formula, symmetry, case, experiment, method, remark, result
cubic perovskite BaNbO3, "Pm-3m, no. 221", "Li_Nb center, site fraction 1/8", -, GGA-PBEsol, -, substitution energy 0.07 eV
Ru2Al3, I4/mmm, -, -, GGA-PBEsol, -, electronic DOS in a window of about ±0.2 eV centered on the Fermi energy 0.284 states/eV per atom
NiPt5Al2, I4/mmm, -, -, PET-OMat-S (machine-learned potential), -, E_f -0.67 eV atom⁻¹
MgZrIrAl, F-43m, -, -, r²SCAN, -, unit-cell parameter a 6.420 angstrom; theoretical density 8.403 g/cm³; ⟨dNN⟩ 2.780 angstrom; minimum interatomic distance 2.780 angstrom
WMo4Se10, Cm, -, "Mo0.8W0.2Se2 (alloy, P63/mmc): smallest direct gap 1.55 eV (single crystal, 300 K, A exciton transition energy, exciton binding not added, piezoreflectance)", r2SCAN+rVV10, -, calculated max. energy gap near EF 1.024 eV; calculated E_LUMO − E_HOMO 1.024 eV
L12 TiPd3, -, "Cd_Pd center, site fraction 1/24", -, vdW-DF3-opt1, -, electronic DOS in a window of about ±0.4 eV centered on the Fermi energy 1.168 states/eV per atom
AlSiCN(11-20) slab, "P3m1, no. 156", 10.8-Å-thick slab, -, GGA-PBEsol, -, ionisation energy 5.30 eV
intermetallic NiCu4Al5(101) slab, "P4/mmm, no. 123", 8.7-Å-thick slab, -, HSE, doubtful: it includes the strain energy of another functional's geometry, surface formation energy 1.40 J/m^2
gold germanide (Au3Ge2), "P-1, no. 2", "(010) facet, 15.8-Å-thick slab", -, HSE, doubtful: it includes the strain energy of another functional's geometry, surface formation energy 0.55 J/m^2
CsPbInBr6, P312, -, -, r²SCAN, -, electron effective mass 1.06 m₀
RbKH2I4, "I422, no. 97", -, -, GGA-PBEsol, -, calculated bandgap 3.78 eV
Mg3Rh3Bi, R-3m, -, -, HISS, -, electronic DOS in a window of about ±0.4 eV centered on the Fermi energy 0.340 states/eV per atom
hafnium tantalum selenide (Hf2TaSe6), "C2/m, no. 12", "2D sheet, 2L", -, r2SCAN-L, doubtful, electron work function 4.88 eV
magnesium hafnium carbide (MgHf2C), "R3m, no. 160", -, -, r²SCAN, -, mean atomic volume 18.2 Å³ per atom
Ba3Ga2, C2/c, -, -, PET-OMat-S (machine-learned potential), without LO-TO splitting, highest phonon wavenumber at q = 0 (without LO–TO splitting) 167 1/cm
AgGeAsO5, C2/c, "neutral H interstitial, 32-atom cell, from the pure elements", -, GGA-PBEsol, -, defect formation energy 0.34 eV
intermetallic TaRhCoZn(100) slab, "I-4m2, no. 119", 8.0-Å-thick slab, -, HSE12+SOC, doubtful: it includes the strain energy of another functional's geometry, surface formation energy 2.71 J/m^2
intermetallic YMnAu4, -, "thin (110)-oriented layer, roughly 8 Å in thickness, outermost Au sites occupied by Ag", -, r²SCAN, -, magnetization M 0.73 μ_B/atom
intermetallic Ca3RhCu(100) slab, "Pmmn, no. 59", 12.6-Å-thick slab, -, HISS, doubtful, electronic DOS in a window of about ±0.2 eV centered on the Fermi energy 0.504 states/eV per atom
intermetallic WCo8(001) slab, "I4/mmm, no. 139", 7.0-Å-thick slab, -, r²SCAN, doubtful, electron work function 4.43 eV
intermetallic SrNi4In2, "I4/mcm, no. 140", -, -, r²SCAN, -, unit-cell parameter a 7.884 angstrom; unit cell dimension c 7.825 angstrom
Mg6RhAg2, P-3m1, "(0001) surface, 8.7 Å film", -, vdW-DF, -, calculated bandgap 0.00 eV
ZrSnS3Se, "Pmn21, no. 31", "2D sheet, 5L", -, HSE06+D3, doubtful, ionisation energy 6.70 eV
Nb6AlSi2C3, "Cmcm, no. 63", -, -, r²SCAN, -, E_f -0.62 eV atom⁻¹
SrGeV2O8(100) slab, "C2/m, no. 12", 8.4-Å-thick slab, -, MGGAC, -, E_vac − E_CBM 5.42 eV
Sn2S3Te, "P1, no. 1", "V_S^× center (site 2 of 6), 24-atom supercell", -, HSE06+D3(BJ), -, electronic DOS in a window of about ±0.4 eV centered on the Fermi energy 0.094 states/eV per atom
palladium germanide (Pd3Ge4), "R-3m, no. 166", "Cd_Pd center (next to 7 Ge and 1 Pd), site fraction 1/12", -, AM05, doubtful: it includes the strain energy of another functional's geometry, substitution energy 1.76 eV
intermetallic Ir2Co3(110) slab, "I4/mmm, no. 139", 3.7-Å-thick slab, -, PET-OMat-S (machine-learned potential), -, surface formation energy 2.61 J/m^2
bismuth sulfide (BiS2), "C2/m, no. 12", "Pb_Bi center (site 1 of 2), site fraction 1/12", -, MS-B86bl, doubtful: it includes the strain energy of another functional's geometry, substitution energy 0.39 eV
VB2F8, C2/m, -, -, r²SCAN, -, calculated max. energy gap near EF 4.650 eV; calculated E_LUMO − E_HOMO 2.905 eV
AsTe2(10-11) slab, "P-3m1, no. 164", 15.0-Å-thick slab, -, HLE17, -, electron work function 5.66 eV
magnesium cadmium zinc oxide (Mg2CdZnO4), "Cm, no. 8", "(010) facet, 8.3-Å-thick slab", -, r2SCAN+rVV10, doubtful: it includes the strain energy of another functional's geometry, surface formation energy 1.34 J/m^2